Computed values

reaction MoCpCl* → MoCl* + (Cp)* on Mo(110); r²SCAN+rVV10//rev-vdW-DF2 (remark: the same calculation in rev-vdW-DF2 missed its lab check); energy barrier for the surface reaction from the adsorbed initial state: 0.48 eV
Cl loss from cyclo[CH(SiCl3)CHCHCHCH]* to the surface, giving cyclo[CH(SiCl2)CHCHCHCH]* + Cl*, on Co/Si-terminated CoSi(100); rev-vdW-DF2 (remark: this method missed its lab check; DFT didn't follow the whole path); energy barrier for the surface reaction from the adsorbed initial state: 0.69 eV; transition-state energy relative to the gas-phase reactant: -0.89 eV
elementary step CCHCH(O)CHCHC* + * → CCHCHC(O)CHC* + H* on Ru(10-15); optB88-vdW//rev-vdW-DF2 (remark: the same calculation in rev-vdW-DF2 missed its lab check); energy barrier for the surface reaction from the adsorbed initial state: 1.01 eV
elementary step CHCHCHCHCH* + * → CHCHCHCHC* + H* on Rh(111); optB88-vdW//rev-vdW-DF2 (remark: the same calculation in rev-vdW-DF2 missed its lab check); energy barrier for the surface reaction from the adsorbed initial state: 0.38 eV
reaction CH4* → CH3* + H* on Al-terminated θ-CuAl2(001) precovered with 8.2 CH3 per nm², periodic surface cell of 1.46 square nanometres; r²SCAN+rVV10//rev-vdW-DF2 (remark: the same calculation in rev-vdW-DF2 missed its lab check on clean surfaces' barriers; the surface itself rearranges); energy barrier for the surface reaction from the adsorbed initial state: 2.37 eV; transition-state energy relative to the gas-phase reactant: 2.23 eV; coverage-induced shift of the transition-state energy from its clean-surface value, both relative to the gas phase: 0.96 eV
the reaction BN(C(CH3)(NCH(CH3)2))(CH(CH3)2)* → iPr-amd* + B* on Cu(111), iPr-amd: N,N'-diisopropylacetamidinate; optB88-vdW//rev-vdW-DF2 (remark: the same calculation in rev-vdW-DF2 missed its lab check); energy barrier for the surface reaction from the adsorbed initial state: 2.17 eV
the reaction SiH2F* → SiHF* + H* on Si/Ti-terminated C54-TiSi2(131) (axes a < b < c); rev-vdW-DF2 (remark: this method missed its lab check); energy barrier for the surface reaction from the adsorbed initial state: 0.55 eV
CH3CHCH(a) → CH2CHCH(a) + H(a) on the Si-terminated (112) face of the tetragonal polymorph of MoSi2; rev-vdW-DF2 (remark: this method missed its lab check); energy barrier for the surface reaction from the adsorbed initial state: 0.67 eV
ring opening of cyclic C6* to a C6* chain on the Ir(111) surface, chain-C6: a chain of bare carbon atoms, ring-C6: a ring of bare carbon atoms; RPBE//rev-vdW-DF2; energy barrier for the surface reaction from the adsorbed initial state: 1.44 eV
CHCHC* → CHC* + CH* on Al-terminated RuAl(100); RPBE//rev-vdW-DF2; energy barrier for the surface reaction from the adsorbed initial state: 1.83 eV
the reaction AlH(Me-amd)* → AlH* + Me-amd* on Al/Ir-terminated IrAl(110), Me-amd: N,N'-dimethylacetamidinate; optB88-vdW//rev-vdW-DF2 (remark: the same calculation in rev-vdW-DF2 missed its lab check; a bond is so stretched that an adsorbate may be little more than its pieces); energy barrier for the surface reaction from the adsorbed initial state: 1.19 eV
surface reaction cyclo[CH(SiCl)CHCHCHCH]* → cyclo[CH(Si)CHCHCHCH]* + Cl* over the Si-terminated (10-12) plane of NbSi2; rev-vdW-DF2 (remark: this method missed its lab check; the barrier may be too low, as DFT didn't follow the whole path); energy barrier for the surface reaction from the adsorbed initial state: 0.41 eV
dissociation of adsorbed CH3CCCCH3 into adsorbed CH3CCCCH2 and H on the Al/Rh-terminated RhAl(110) surface; RPBE//rev-vdW-DF2; energy barrier for the surface reaction from the adsorbed initial state: 0.90 eV
the reaction Mo(N(CH3)2)3(NH2)* → Mo(N(CH3)2)3* + NH2* on Mo/N-terminated β-Mo2N(001); rev-vdW-DF2 (remark: this method missed its lab check); energy barrier for the surface reaction from the adsorbed initial state: 0.55 eV
the reaction SiH2I2* → SiH2I* + I* on Si-terminated MnP-type RhSi(011) (axes b < a < c); rev-vdW-DF2 (remark: this method missed its lab check; it probably has a faster way to split); energy barrier for the surface reaction from the adsorbed initial state: 0.47 eV; transition-state energy relative to the gas-phase reactant: -0.30 eV
dissociation of adsorbed CoH(PF3)4 into adsorbed Co(PF3)4 and H on the Al/Co-terminated CoAl(110) surface; RPBE//rev-vdW-DF2 (remark: the reactant is unbound in this method, so this means little); energy barrier for the surface reaction from the adsorbed initial state: 0.82 eV